DFT results

r2SCAN+rVV10 predicts that an O atom (in a molecule with no bond to the surface; bonded to S; accepting an H bond from O; one of 2 alike) of intact adsorbed MeSO3H on OH- and H-passivated Si(100)-2×1 (one of each per dimer, OH lining one side of the row and H the other) (adsorbed at a surface density of 0.85 × 10¹⁴ per cm²) (remark: the surface is metastable, as it has a lower form; at best metastable, as a reacted form is lower) has a length of the O–S bond of 1.44 angstrom, a H···acceptor distance of the hydrogen bond accepted from O of 1.86 angstrom and a height along the surface normal, measured from the adsorbate-free slab's topmost heavy atom of 2.4 angstrom.